{"compound": "RbGdSeS", "space_group": "P2/m, no. 10", "method": "DFT (PBEsol)", "volume [Å³ per atom]": 28.7}